| crystal | symmetry | case | method | remark | result |
|---|---|---|---|---|---|
| zinc-blende-type Al0.75Sc0.25N alloyed with Zr, with cation-site fractions of 6.25% Zr and 2.08% compensating vacancies | - | stress-free, one quasi-random Al32Sc12Zr3N48 cell | HSE06 on r2SCAN+rVV10 geometries | not checked against measurements | highest occupied level relative to that of the wurtzite phase, aligned at the anions 0.25 eV; E_CBM − E_CBM(wurtzite), aligned at the anions -0.61 eV |
| perovskite cell of 8 SrTiO3 units with 4 of its strontium atoms replaced by calcium | - | one quasi-random cell, (001) film clamped to the lattice of SrMoO3, space group Pm | LDA | not checked against measurements; the perovskite cell's tilts and polarity may come from its cation order; for one orientation of the dopants | energy of the strained cell relative to the stress-free cell 47.1 meV per formula unit |
| Cu | Fm-3m | Cl-Cl pair (Cl on Cu's site), 108-site supercell, 4.85 Å apart, on lattice sites 4.37 Å apart, sharing 2 host neighbours | r2SCAN | - | change in total relaxation volume on association of the two defects 0.2 Å³; greatest distance moved by a host atom 0.11 angstrom; q_Bader(Cl) -0.60 e; shortest Cl-Cu interatomic distance 2.44 angstrom; off-centre shift of chlorine relative to its lattice site 0.27 angstrom |
| InGaZnO4 in a low-density amorphous state at 4.75 g/cm³ | - | Ga atom (bonded to 4 O at 1.81 to 1.89 Å), defect-free, quenched sample 6 | r2SCAN with semicore states | such values missed their lab check; a learned potential made the glass | C_Q(⁷¹Ga) -19.7 MHz |
| CCN_ads → CN_ads + C_ads on Ni2Si(100) (δ phase, Ni surface termination, Miller indices for b < a < c) | - | - | RPBE//rev-vdW-DF2 | not checked against measurements | reaction energy for separately adsorbed reactants and products -0.09 eV |
| the gas-phase ion-pair formation e⁻ + CrO2(OH) → CrO2⁺ + OH⁻ + e⁻ | - | - | CCSD(T)//ωB97X-D3(BJ) | not checked against measurements; some of this molecule's thresholds have a large triples correction; spin-contaminated | 0 K thermochemical limit for the reaction 11.82 eV |
| otherwise clean Ge(001)-2×1, with its top layer of Si | - | reaction Cl* + H* → HCl(g) (recombinative desorption) at neighbouring atoms of two dimers in one row (Si-Cl and Si-H), 2.56 nm² cell | transition-state theory on HSE06-D3(BJ)//r2SCAN+rVV10 | r2SCAN+rVV10 missed its lab check on barriers; a state with two lone dangling bonds may have a lower, spin-polarized form; the products lie above the transition state; the saddle may be that of another motion | log10(k/s⁻¹) at 300 °C -6.3; log10(k/s⁻¹) at 400 °C -3.3; log10(k/s⁻¹) at 500 °C -1.0 |
| the reaction HCO* → CO* + H* on Mo/N-terminated β-Mo2N(001) | - | - | harmonic transition-state theory on RPBE//rev-vdW-DF2 | - | 200 °C forward rate constant, log10(k/s⁻¹) 10.5; 300 °C forward rate constant, log10(k/s⁻¹) 11.0; 400 °C forward rate constant, log10(k/s⁻¹) 11.4; log10 of the reverse reaction rate per site in s⁻¹ at unit coverages and 300 °C 7.1 |